Calculated properties

According to DFT (r2SCAN), the (110) face of RhPdZnGa (F-43m) (film thickness 8.5 Å) has a WF of 4.87 eV. At the AM05 level, the (110) face of Zr2TiNi (P4mm) (film thickness 6.5 Å) shows a WF of 2.94 eV. At the DFT (PBEsol) level, the (101) surface of CaY4Rh5 (P4/mmm) (10.0 Å film) shows a WF of 3.29 eV. At the DFT (r2SCAN) level, the (010) face of RuIrCo3 (Imm2) (film thickness 3.5 Å) (remark: doubtful) shows a WF of 4.65 eV. According to DFT (PBEsol), the (11-20) face of HfV3C4 (R-3m) (film thickness 4.5 Å) has a WF of 4.15 eV. According to hybrid DFT (HSE06), the (100) face of Hf2Zr3Rh3 (Immm) (film thickness 5.1 Å) has a WF of 3.81 eV. At the DFT (PBEsol) level, the (11-20) surface of InSn (P-6m2) (4.9 Å film) (remark: doubtful: the cells may differ in a second way, such as a distortion that only some of them made, so their differences needn't come from the stated change) shows a WF of 3.98 eV. According to hybrid DFT (HSE06), a slab cut parallel to the (100) plane of CaAu2Si2 (≈11 Å thick, Au → Cu substitution at the outermost Au sites) has a WF of 4.15 eV. According to DFT (PBEsol), the (110) surface of NpCl4 (I41/amd) (8.7 Å film) (remark: doubtful) has a WF of 6.30 eV. According to hybrid DFT (HSE06), the (100) surface of Ti2Ni2Sn (P42/mnm) (13.5 Å film) has a WF of 3.75 eV. According to hybrid DFT (HSE06), the (110) face of TiCoAgAl (P4mm) (film thickness 16.1 Å) has a WF of 4.14 eV. According to DFT (PBEsol), the (11-20) face of AgNiS2 (P63/mmc) (film thickness 6.6 Å) has a WF of 5.19 eV.